DFT results

Crystal, Space group, System, Theory, Remark, Calculated energy band gap [eV]
Y7ScO12, Pm, -, LAK, -, 3.5
RbAuSeS2, C2/c, "(100) surface, 12.1 Å film", sX-LDA, "doubtful: the cells may differ in a second way, such as a distortion that only some of them made, so their differences needn't come from the stated change", 2.2